Computed values

Crystal; Method; Remark; Result
Tl2O(0001) covered by TiGe2(111); r2SCAN+rVV10; this method failed a lab check: work of separation; work of separation W_sep 0.43 J/m2
P-31m Ta2N(11-2-1) on P42/mnm RuO2(101); r2SCAN+rVV10; -; "work of separation W_sep 4.40 J/m2; shortest distance across the interface 1.89 Å; contact potential difference -1.09 eV"
ZnSe(110) covered by Mo3Si(110); r2SCAN+rVV10; this method failed a lab check: work of separation; work of separation W_sep 2.23 J/m2
Mo2N(001) covered by AlB2(10-12); r2SCAN+rVV10; -; "work of separation W_sep 3.38 J/m2; shortest distance across the interface 2.18 Å; contact potential difference 1.17 eV"
Bi2MoO6(100) covered by ZrOS(110); r2SCAN+rVV10; -; "work of separation W_sep 1.36 J/m2; shortest distance across the interface 2.05 Å; interface dipole barrier 0.63 eV"
rhombohedral InSe(0001) covered by Cs2PbCl6(110); r2SCAN+rVV10; -; "work of separation W_sep 0.14 J/m2; shortest distance across the interface 3.32 Å; interface dipole barrier 0.22 eV"
P63/mmc Co(0001) on P4/mmm FeNi(101); r2SCAN+rVV10; -; "work of separation W_sep 5.05 J/m2; shortest distance across the interface 2.46 Å; contact potential difference 0.06 eV"
RuO2(110) covered by CaTi2O4(001); r2SCAN+rVV10; -; "work of separation W_sep 2.22 J/m2; shortest distance across the interface 2.18 Å; contact potential difference -3.01 eV"